When vacant N site near the boundary between Al₂SiO₅ and GaN(0001) (4.1 Å into the GaN from interface 1, the Ga face, (0001), of GaN against Al2SiO5, total charge +1, reaction: the N vacancy + H2 → 2 H on its cations) is calculated with r2SCAN + transition-state theory with a kT/h prefactor (remark: one path at one site in one model; the H2 is bound to the site; more than one step, with one saddle converged; not checked against measurements), the common logarithm of the zero-point-corrected back-reaction rate in s⁻¹ at 125 °C is -9.9 and the common logarithm of the zero-point-corrected back-reaction rate in s⁻¹ at 400 °C is -0.3.
We ran HSE06 + transition-state theory with a kT/h prefactor on an O vacancy near the Al₂O₃/Ga-terminated GaSb(001) interface (0.2 Å into the amorphous Al2O3 from interface 1, the upper cation-terminated (001) face of GaSb against Al2O3, total charge +1, reaction: H in the O vacancy → the vacancy + H on a nearby anion) (remark: one path at one site in one model; the products have a lower arrangement; not checked against measurements) and found that its common logarithm of the zero-point-corrected back-reaction rate in s⁻¹ at 125 °C is 5.8 and its common logarithm of the zero-point-corrected back-reaction rate in s⁻¹ at 400 °C is 8.9.
When trivalent Si center back-bonded to two Si atoms and one O atom near the Si(001)/Al₂O₃ interface (0.6 Å into the Si from interface 1, the upper (001) face of Si against Al2O3, total charge 0, reaction: Si• + H2S → Si-SH + H) is calculated with HSE06 + transition-state theory with a kT/h prefactor (remark: one path at one site in one model; the bonds that change differ from those named; the released atom ends up bonded, not free; only one step of a longer route, starting from an intermediate; not checked against measurements), the common logarithm of the zero-point-corrected back-reaction rate in s⁻¹ at 125 °C is 10.8 and the common logarithm of the zero-point-corrected back-reaction rate in s⁻¹ at 400 °C is 11.9.
When unsaturated Si bond on an Si atom bonded to one Ge, one O and one Si near the interface of HfO₂/SiO₂ on Si₀.₅Ge₀.₅(001) with the in-plane lattice constant of Si (0.7 Å into the Si0.5Ge0.5 from interface 1, the upper (001) face of Si0.5Ge0.5 against SiO2, total charge +1, reaction: Si-H → bare Si + H in a nearby bond) is calculated with r2SCAN + transition-state theory with a kT/h prefactor (remark: one path at one site in one model; the same calculation in HSE06 missed its lab check), the common logarithm of the zero-point-corrected back-reaction rate in s⁻¹ at 125 °C is 3.6 and the common logarithm of the zero-point-corrected back-reaction rate in s⁻¹ at 400 °C is 7.7.
We ran LC-ωPBE + transition-state theory with a kT/h prefactor on a germanium dangling bond with two Si back-bonds and one Ge back-bond near the SiO₂/Si₀.₂₅Ge₀.₇₅(001) interface, Si₀.₂₅Ge₀.₇₅ relaxed (1.4 Å into the Si0.25Ge0.75 from interface 1, total charge 0, reaction: Ge• + NH3 → Ge-NH2 + H) (remark: one path at one site in one model; the bonds that change differ from those named; the released atom ends up bonded, not free; an end point may not be fully relaxed; the products have a lower arrangement; not checked against measurements) and found that its common logarithm of the zero-point-corrected back-reaction rate in s⁻¹ at 125 °C is -1.0 and its common logarithm of the zero-point-corrected back-reaction rate in s⁻¹ at 400 °C is 4.9.
We ran HISS + transition-state theory with a kT/h prefactor on an O₂Si-back-bonded Si dangling bond near the SiO₂/Si(110) interface (1.4 Å into the amorphous SiO2 from interface 1, total charge 0, reaction: Si-H + HCl → Si-Cl + H2) (remark: one path at one site in one model; the products have a lower arrangement; not checked against measurements) and found that its common logarithm of the zero-point-corrected back-reaction rate in s⁻¹ at 125 °C is -8.8 and its common logarithm of the zero-point-corrected back-reaction rate in s⁻¹ at 400 °C is 0.3.
We ran r2SCAN + transition-state theory with a kT/h prefactor on a germanium dangling bond with three silicon neighbors near the interface between SiO₂ and relaxed Si₀.₇₅Ge₀.₂₅(001) (0.5 Å into the Si0.75Ge0.25 from interface 2, total charge +1, reaction: Ge-H → bare Ge + H in a nearby bond) (remark: one path at one site in one model; the products have a lower arrangement; the same calculation in HSE06 missed its lab check) and found that its common logarithm of the zero-point-corrected back-reaction rate in s⁻¹ at 125 °C is 7.1 and its common logarithm of the zero-point-corrected back-reaction rate in s⁻¹ at 400 °C is 9.7.
We ran r2SCAN + transition-state theory with a kT/h prefactor on an O vacancy near the interface of nitrided SiO2 on the polar faces of 4H-SiC (5.6 Å into the amorphous SiO2 from interface 1, the Si face, (0001), of 4H-SiC against nitrided SiO2, total charge 0, reaction: Si-Si + HF → Si-F + H-Si) (remark: one path at one site in one model; may include a change elsewhere in the stack; more than one step, with one saddle converged; not checked against measurements) and found that its common logarithm of the zero-point-corrected back-reaction rate in s⁻¹ at 125 °C is -37.7 and its common logarithm of the zero-point-corrected back-reaction rate in s⁻¹ at 400 °C is -16.8.